Computed values

Compound	Space group	System	Theory	Result
CoAlPb	Pnma	-	DFT-r2SCAN	DOS near EF (about ±0.4 eV) 0.601 states/eV per atom
HfSc3Ru6Ni2	R3m	-	DFT-r2SCAN	DOS near EF (about ±0.4 eV) 0.850 states/eV per atom
Y₃IrCuNiAl₃	P-62c	-	DFT-r2SCAN	DOS near EF (about ±0.4 eV) 0.755 states/eV per atom; total energy with respect to the P-6-ordered phase 3.265 meV atom⁻¹
Mn₅Fe₂Ni₇	P4/mmm	(001) biaxial strain, ε = +1.2%	DFT-r2SCAN	DOS near EF (about ±0.4 eV) 0.611 states/eV per atom; DOS spin polarization near EF -52.28 %; largest local spin magnetic moment μ_spin 3.898 μB; energy difference ΔE with respect to the unstrained lattice 1.997 meV atom⁻¹; average of the two in-plane principal stresses (tension taken as positive) 3.189 GPa
TaFe3	Fm-3m	-	DFT (LDA)	DOS near EF (about ±0.4 eV) 0.750 states/eV per atom; DOS spin polarization near EF -19.62 %; largest local spin magnetic moment μ_spin 2.465 μB
Zr₅As₄	P6₃/mcm	-	optB88-vdW	DOS near EF (about ±0.4 eV) 0.562 states/eV per atom
Nb₂MoReTe₈	P3m1	-	r2SCAN+rVV10	DOS near EF (about ±0.4 eV) 0.406 states/eV per atom; DOS spin polarization near EF -4.39 %; largest local spin magnetic moment μ_spin 0.619 μB
Pt₅SSe₄Te₅	P3m1	(0001) biaxial strain, ε = -0.5%	TM	DOS near EF (about ±0.4 eV) 0.374 states/eV per atom